First-principles data

When a free-standing (011) film of 8 cation layers cut from polar orthorhombic (Pca21) Hf0.5Zr0.5O2 (polar axis c, Hf and Zr in alternate planes, with 3 × (O replaced by NH) on each face per 37 Å² cell) is calculated with LDA on r²SCAN+rVV10 geometries (remark: not checked against measurements; it may have no barrier to the lower form; sensitive to the arrangement of H; only metastable), the vacuum level on the side the polarization points toward minus that on the opposite side is -0.56 eV.
When an isolated slab with 8 metal-atom layers built from bulk ferroelectric Pca21 ZrO2 in the (101) orientation (polarization along c, NH substituted for O on both surfaces, 3 per surface per 37 Å² cell) is calculated with LDA on r²SCAN+rVV10 geometries (remark: not checked against measurements; it may have no barrier to the lower form; sensitive to the arrangement of H; only metastable), the vacuum level on the side the polarization points toward minus that on the opposite side is -1.37 eV.